a-Si3N4 with 4.3 NH2/nm² and 4.3 NH/nm², reaction N-H* + Hf(NO3)4 → N-Hf(NO3)3* + HNO3 at a full inhibitor layer of acetylacetone (enol) (bound by Hacac + NH2* → C5H7O2* + NH3; 3.4 per nm²), less one molecule per cell,, supercell area of 1.16 nm² / HSE06-D3(BJ)//r²SCAN+rVV10 (remark: not checked against measurements; its edge-sharing tetrahedra may be unusually reactive; one patch of a glass that a learned potential made; the slab has a lower form) / reaction energy to the fully separated products, referenced to the separated reactants 0.90 eV
Σ7(321)[-111] symmetric tilt GB of CsCl-type NiAl with Ni replacing Al, solute coverage 1.09 atoms/nm² / DFT-r2SCAN / shortest Ni–Al interatomic distance 2.43 Å / shortest Ni–Ni interatomic distance 2.44 Å / Bader charge q_B of the Ni impurity -0.58 e / Δδ_n (normal expansion, relative to clean GB) -0.04 Å